Calculations on Ru(CH2CHCHCH2)(PhEt) adsorbed on Ru(0001) precovered with 7.5 CO per nm² (1.59 nm² cell, PhEt: ethylbenzene) with r2SCAN+rVV10//rev-vdW-DF2 (remark: the same calculation in rev-vdW-DF2 missed its lab check on clean surfaces; an adsorbate's ring lies on the surface, and has nearly left its metal; an adsorbed state may be short-lived; a bond is so stretched that an adsorbate may be little more than its pieces) yield a ΔΔE_ads vs. clean surface (positive = weaker binding) of 1.34 eV.

With r2SCAN, we obtain for Ir diffusion in the fcc Rh matrix, away from grain boundaries (remark: this method missed its lab check) an Ir–V pair migration energy (Rh sites) of 2.29 eV.